At the r2SCAN ΔSCF level, a Hf atom (bonded to 6 O at 2.01 to 2.20 Å and 1 H at 2.30 Å; bonded to the added H; 3.0 Å into the orthorhombic Hf0.5Zr0.5O2 from the electrode's outer plane that the polarization points away from) at interstitial H (0.9 Å outside the electrode's outer plane that the polarization points away from) in a stack of orthorhombic Hf0.5Zr0.5O2 between W(001) electrodes with 6.0 more O per nm² (remark: atoms' shifts narrowly missed their lab check; one small model of the interface; the stack has a lower, rebuilt form; the oxide's binding energies are probably too high) shows a Hf 4f binding energy relative to gas-phase HfF4 (solid referenced to the Fermi level, gas to the vacuum level) of -8.60 eV.